Calculated properties

MgTiZn2 [P4/mmm], Hg substituting for Zn, 1 in 16 by optB88-vdW (remark: doubtful: it includes the strain energy of another functional's geometry) -> substitution energy 0.31 eV